Calculated properties

At the r2SCAN+rVV10 level, CsLiUS3 (Cmcm) shows a nearest neighbours (Li–S) of 2.40 Å, a nearest neighbours (U–S) of 2.72 Å and a nearest neighbours (Cs–S) of 3.53 Å.
At the r2SCAN+U level, MoNaSi2O6 (C2/c) shows a nearest neighbours (Si–O) of 1.58 Å, a nearest neighbours (Mo–O) of 2.08 Å and a nearest neighbours (Na–O) of 2.26 Å.